First-principles data

According to DFT (PBE), ThCr2Si2-type PrCo2Si2 (space group I4/mmm, #139) (remark: 4f levels left out) has a calculated VBM–CBM gap of 0.00 eV.
According to HSE06 hybrid DFT, HfZrO4 (space group Pm) has a calculated VBM–CBM gap of 5.25 eV.
At the HSE06 hybrid DFT level, monoclinic N2 S3 Sc4 (space group C2/m, #12) shows a calculated VBM–CBM gap of 2.43 eV.
At the HSE06 hybrid DFT level, trigonal Ba1 Ca2 P2 (space group P-3m1, #164) shows a calculated VBM–CBM gap of 2.16 eV.
At the HSE06 hybrid DFT level, Zn4GaAsS4 (space group I-4) shows a calculated VBM–CBM gap of 2.48 eV.
At the HSE06 hybrid DFT level, tetragonal Au2 I4 Rb1 Tl1 (space group I422, #97) shows a calculated VBM–CBM gap of 3.57 eV.
At the HSE06 hybrid DFT level, B6O (space group R-3m) shows a calculated VBM–CBM gap of 2.80 eV.
At the r2SCAN+U level, Sn2SiO4 (space group C2/c) shows a calculated VBM–CBM gap of 1.45 eV.
According to HSE06+D3, orthorhombic Br2 I1 W1 (space group Amm2, #38) has a calculated VBM–CBM gap of 1.86 eV.
According to DFT (PBE), orthorhombic Au1 Li3 S2 (space group Ibam, #72) has a calculated VBM–CBM gap of 2.09 eV.
According to r2SCAN meta-GGA, tetragonal Au1 Hf2 (space group I4/mmm, #139) has a calculated VBM–CBM gap of 0.00 eV.
According to HSE06 hybrid DFT, rhombohedral Ag1 Cs2 H1 (space group R-3m, #166) has a calculated VBM–CBM gap of 1.51 eV.
At the HSE06 hybrid DFT level, LiTlO2 (space group I41/amd) shows a calculated VBM–CBM gap of 1.21 eV.
According to HSE06 hybrid DFT, tetragonal Hf1 Mo2 O12 Te2 (space group P-421c, #114) has a calculated VBM–CBM gap of 4.13 eV.
According to HSE06 hybrid DFT, monoclinic Hf1 I4 Zr1 (space group P21/m, #11) has a calculated VBM–CBM gap of 0.70 eV.
According to r2SCAN+U, Lu3Ni2TaO9 (space group Pna21) has a calculated VBM–CBM gap of 3.26 eV.